SrPbCu2As2 (space group P-3m1, No. 164) / rMS-RPBEl / average volume per atom: 22 Å^3/atom
SiGe3N4O2 (space group P1, No. 1) / SevenNet-0 (machine-learned potential) / E_f: -0.9 eV atom⁻¹
C4H4O2 (space group P21), +3% biaxial strain in the (001) plane, other dimensions held / G0W0+BSE / EB of the lowest-lying direct exciton: 3.071 eV / energy of the lowest optically active exciton: 5.379 eV / n at 589 nm including e–h interaction: 1.563
BaMn2Sn2 (space group I4/mmm) / vdW-DF-cx / electronic density of states near the Fermi level (within about 0.2 eV): 0.409 states/eV per atom / largest atomic spin magnetic moment: 3.496 Bohr magnetons
CrOCl (chromium(III) oxychloride), free-standing 2D crystal, -1% uniaxial strain in its plane, at right angles to a shortest lattice vector / PBEsol+U / valence band maximum below the vacuum level: 6.8 eV
Ga3Al2As5 (space group I-4m2), +3% uniaxial strain along [100] / r2SCAN / mh* (harmonic average over directions): 0.175 m_0 / energy difference ΔE with respect to the unstrained lattice: 7.232 meV/atom / uniaxial tensile stress (negative in compression): 3.385 GPa
Cd4OTe3 (space group P3m1, No. 156) / HSE12 / computed band-gap energy: 0.7 eV
Mg2ZnCdSeTe3 (space group Pm, No. 6) / MACE-MPA-0 (machine-learned potential) (remark: without LO-TO splitting) / highest-frequency Γ mode without LO–TO splitting: 247 cm⁻¹
CoSe2 (cobalt diselenide) (space group C2/m, No. 12), at 6 GPa / mTASK / electronic density of states near the Fermi level (within about 0.2 eV): 0.246 states/eV per atom
WCr2PtC (space group P4/mmm, No. 123), +0.5% biaxial strain in the (001) plane / LDA / electronic density of states near the Fermi level (within about 0.4 eV): 0.984 states/eV per atom / largest atomic spin magnetic moment: 1.045 Bohr magnetons
CdMnSi (space group P4/nmm, No. 129) / MS2 (remark: not the ground state) / computed band-gap energy: 0.0 eV
PbTiAs2O8 (space group P-3, No. 147) / HSE06+BSE / 50th-percentile optical transition energy: 6.563 eV
CsInMo2O8 (space group P-3m1), +1.2% uniaxial strain along [11-20] / MS1 / computed band-gap energy: 4.6 eV
CoSe (cobalt(II) selenide) (space group I4/m, No. 87) / vdW-DF3-opt2 / electronic density of states near the Fermi level (within about 0.2 eV): 0.781 states/eV per atom
Sr2BaNbO6 (space group C2/m, No. 12) / rev-vdW-DF2 / electronic density of states near the Fermi level (within about 0.2 eV): 1.020 states/eV per atom
CSe2 (space group Cmce) / r2SCAN+D3(BJ) / threshold energy for strong absorption (10 per micrometer): 2.570 eV / reflectance at 589 nm: 24.36 % / optical constant n at 589 nm: 2.949 / 589 nm extinction coefficient: 0.000 / optical constant n at 193 nm: 1.336 / 193 nm extinction coefficient: 0.507
La8As4Sb3P (space group I4/mmm, No. 139), +4.5% uniaxial strain along [001] / PBE0 / computed band-gap energy: 0.4 eV
TiTaNiSi3 (space group Amm2) / MACE-MPA-0 (machine-learned potential) (remark: without LO-TO splitting) / highest-frequency Γ mode without LO–TO splitting: 419 cm⁻¹
Hf2PdN (space group Cmcm, No. 63), +2% uniaxial strain along [100] / r2SCAN / distance from Pd to its farthest first-shell neighbor: 3.381 Å / average transverse strain: -0.525 %
TiHg (space group P4/nmm, No. 129) / r2SCAN / magnetization M: 0.3 μB/atom
TaHf7N4 (space group P3m1), +1.6% biaxial strain in the (0001) plane / r2SCAN / perpendicular strain ε⊥ along the (0001) normal: -0.869 %
HfPdNi2Si4 (space group Pm), +1.2% uniaxial strain along [001] / mBEEF / electronic density of states near the Fermi level (within about 0.2 eV): 0.427 states/eV per atom
Cu2Al4AsPSe4 (space group C222, No. 21) / PBEsol / electron effective mass m*: 0.18 m_0
Sc5RuPd4 (space group P4/mmm, No. 123) / LDA (VWN) / electronic density of states near the Fermi level (within about 0.2 eV): 0.534 states/eV per atom
SrCaFeSnO6 (space group F-43m) / BEEF-vdW / average volume per atom: 13 Å^3/atom
OsF2I2 (space group Cmmm) / rVV10 / K0: 22 GPa
WCo2 (space group Fd-3m, No. 227) / PBEsol+DMFT / maximum long-time d-shell magnetic moment in the paramagnetic phase: 0.330 Bohr magnetons / largest instantaneous d-electron local moment: 1.516 Bohr magnetons / quasi-particle mass in units of the bare band mass: 1.435
FeNi2 (space group P-3m1, No. 164) / MACE-MPA-0 (machine-learned potential) / lowest optical phonon frequency at Γ (imaginary shown as negative): 112.0 cm⁻¹
PbMgYTaO6 (space group F-43m, No. 216) / rMS-RPBEl / average volume per atom: 13 Å^3/atom
tetragonal YNbO4 (space group I41/a), at 1.5 GPa / HSE06 / computed band-gap energy: 5.6 eV; vs lab value: YNbO4 (C2/c) at ambient pressure: band gap = 4.1 eV
C8H14O6Te2 (space group P-1) / r2SCAN+D3(BJ)-ATM / E_f: -0.5 eV atom⁻¹
Ni12SnSi3 (space group P4/mmm) / HSE06 / computed band-gap energy: 0.0 eV